When PbLa2O4 (space group Fd-3m) (on the lattice of BaLa2O4) is calculated with r²SCAN, the calculated minimum vertical band gap is 3.413 eV. When Zr2Ta2NbRu (space group C2/m, monoclinic) is calculated with r²SCAN, the mean distance between the ruthenium site and the 6 closest atoms is 2.676 Å. We ran optPBE-vdW on Li2InBS4 (space group I-4) and found that its volume per atom is 19 Å³ per atom. We ran BLYP on YSc2InAs (space group P4/mmm, tetragonal) and found that its volume per atom is 28 Å³ per atom. We ran SevenNet-l3i5 (machine-learned potential) on HfNi4Au (space group F-43m, cubic) and found that its longitudinal sound velocity v_l (polycrystalline) is 4.812 km s⁻¹, its v_t (polycrystal) is 2.174 km s⁻¹ and its elastic Debye temperature θ_D is 308.6 K. When SrAgAl3Ga3 (space group P4mm, tetragonal) (-0.5% biaxial strain in the (100) plane) is calculated with PBEsol (remark: doubtful), the density of states within about 0.2 eV of the Fermi energy is 0.245 states/eV per atom. When Cs2SeS2 (space group Cmc2_1, orthorhombic) (-1% uniaxial strain along [001]) is calculated with r²SCAN, the volume per atom is 36 Å³ per atom. When K2BaPtO4 (space group I-4m2, tetragonal) (+1% biaxial strain in the (001) plane) is calculated with r²SCAN, the out-of-plane strain ε_⊥ for the (001) orientation is -0.680 %.